DFT results

According to r2SCAN, trigonal YMgIn3SnN6 [P3] has a volume per atom of 15.0 Å^3/atom.
According to r2SCAN, delafossite CuScO2 [R-3m] (temperature: 300) has a four-phonon scattering fraction for heat-carrying modes at 300 K from the Boltzmann transport equation with r2SCAN of 17.4 %, a Λ at κ_cum/κ_L = 0.5 (r2SCAN phonon BTE, 300 K) of 76.2 nm and a r2SCAN lattice thermal conductivity to linear CTE ratio κ_L/α at 300 K of 6.26 MW/m.
At the r2SCAN level, the (001) facet of tetragonal CoTaO4 [P-421m] (no spin) shows a surface formation energy of 1.67 J m-2.
According to Boltzmann equation in r2SCAN, Ag2B4O7 [Fdd2] (temperature: 300) has a lattice thermal conductivity (κ_xx + κ_yy + κ_zz)/3 at 300 K (r2SCAN, BTE) of 0.96 W/(m·K), a lattice thermal conductivity along the least conductive direction at 300 K (BTE, r2SCAN) of 0.65 W/(m·K), a max-to-min anisotropy ratio of the phonon thermal conductivity at 300 K from r²SCAN BTE calculations of 1.84, a mean fractional phonon linewidth ⟨Γ/ω⟩ at T = 300 K from r²SCAN of 7.5 % and a wave-like tunneling fraction of the lattice thermal conductivity at 300 K calculated with r2SCAN of 65 %.